Computed values

When the reaction Ga-O-H* + Sn(NMe2)4 → Ga-O-Sn(NMe2)3* + HNMe2 (next cycle's ligand exchange; following O-H* + GaMe3 → O-GaMe2* + CH4 and then O-GaMe2* + H2O → O-GaMe(OH)* + CH4 and then O-GaMe(OH)* + H2O → O-Ga(OH)2* + CH4; the grafted Ga is bonded to one O and one OH of the surface) on hydroxylated α-cristobalite SiO2(101) (single silanols, 4.9 OH/nm²) (1.63 nm² cell) is calculated with transition-state theory on RPBE//r2SCAN+rVV10 (remark: r2SCAN+rVV10 missed its lab check on barriers; a barrierless path may exist; a lower path may exist; the starting surface has a lower form), the common logarithm of the rate coefficient in s⁻¹ for reaction from the adsorbed state at T = 100 °C is 8.8, the common logarithm of the rate coefficient in s⁻¹ for reaction from the adsorbed state at T = 200 °C is 9.7, the common logarithm of the rate coefficient in s⁻¹ for reaction from the adsorbed state at T = 300 °C is 10.3 and the common logarithm of the rate coefficient in s⁻¹ for reaction from the adsorbed state at T = 400 °C is 10.8.